{"formula": "barium platinum arsenide (BaPt₂As₂)", "sg": "C2/m, No. 12", "xc": "r²SCAN", "ħω_p [eV]": 0.47, "RMS Fermi velocity [×10⁵ m/s]": 2.24, "λ × ρ0 [×10⁻¹⁶ Ω m²]": 573, "ħω_p,min [eV]": 0.32, "maximum plasma energy ħω_p [eV]": 0.64, "electrical resistivity times electron mean free path (ρ·λ) for transport along the best axis [×10⁻¹⁶ Ω m²]": 329}